Calculated properties

monoclinic HfO₂ (space group P2₁/c), Ti_Hf–Sr_Hf, ground-state configuration in each charge state | hybrid DFT (HSE06) (remark: the pair may not be bound; the supercell may bias an open shell's anisotropy; not checked against measurements) | algebraically smallest eigenvalue of P_ij, the elastic dipole tensor, in the -3 charge state with E_F at the valence-band edge (positive if the crystal expands) 11.8 eV | P_2 (principal elastic dipole components ordered P_1 ≤ P_2 ≤ P_3, positive = expansive), q = -3, E_F = E_VBM 13.8 eV | largest principal elastic dipole component, q = -3, Fermi level referenced to and set at the VBM (positive sign for lattice dilation) 32.1 eV
cobalt cluster (n = 4) on a bare alpha-phase MoO₃(010) substrate, putative global minimum, unreacted with the surface | DFT (PBEsol) (remark: the same calculation in r2SCAN+rVV10 missed its lab check; may include a change of the surface itself; an atom lies within the surface; the flat form isn't level) | formation energy per atom with respect to bulk metal 1.16 eV | per-atom atomization energy of the supported cluster, to free atoms and the bare surface 4.66 eV | energy cost of dividing into two surface-bound clusters with 2 and 2 atoms -0.06 eV